{"formula": "bare non-crystalline InGaZnO4", "case": "surface Zn atom (bonded to 3 O, and to O of the adsorbate; 1.8 Å below the adsorbate-free surface's top heavy atom) beside intact adsorbed Mo(CO)6, coverage 0.86 per nm²", "xc": "r2SCAN ΔSCF on r2SCAN+rVV10 geometries", "remark": "its lab check passed, but had no case like this; one small patch, and a learned potential made the glass; its calibration, in a metal, may not carry over", "core-level Zn 2p3/2 binding energy (from the vacuum level of the adsorbate-free surface, calibrated to one measured line) [eV]": 1027.77}
{"formula": "amorphous HfO2 with 6.7 OH/nm²", "case": "reaction MoO2Cl2 → MoO2Cl* + Cl* at a full inhibitor layer of butylphosphonic acid (bound by BuPO3H2 + OH* → PC4H10O3* + H2O; 3.3 per nm²), 1.19 nm² cell", "xc": "optB88-vdW//r2SCAN+rVV10", "remark": "not checked against measurements; an unconfirmed saddle; one patch of a glass that a learned potential made", "transition-state energy (relative to the separated reactants) [eV]": -0.03, "activation barrier (from the adsorbed state) [eV]": 0.74, "shift of the transition-state energy by the inhibitor (inhibited less uninhibited surface, each at its best site) [eV]": 1.48}